[HISS] an O vacancy in amorphous InGaZnO4 (cooled at 270 K/ps), 168-atom sample no. 3, Fermi level at the conduction band minimum, against ½O2 (remark: a learned potential made the glass; not checked against measurements): formation energy at the most stable site (charge +2) = 3.50 eV, formation energy at the most stable site (charge 0) = 2.32 eV